pseudomorphic Si0.5Ge0.5 on Si(001), Ge atom (bonded to 2 Ge at 2.46 Å and 1 Si at 2.46 Å; 3.6 Å from the defect's centre; 4.7 Å into the Si0.5Ge0.5 from the interface) at a Si vacancy (charge -2; 2.1 Å into the Si0.5Ge0.5 from the interface) in a stack; HSE06 ΔSCF (remark: atoms' shifts narrowly missed their lab check; one small model of the interface); change in the same atom's Ge 2p binding energy on introducing the defect: -0.97 eV
diamond-cubic Ge, substitutional Ag dopant, at the measured lattice, charge +1, atom: Ge with 4 Ge at 2.45 to 2.48 Å, 4.0 Å from the defect; HSE06 ΔSCF on r2SCAN geometries (remark: such values missed their lab check; the ground state's spin is unsure; one k-point can split like atoms by about 0.3 eV; less sure, as charge may have moved towards the hole); Ge 2p BE shift vs. pristine crystal: 0.12 eV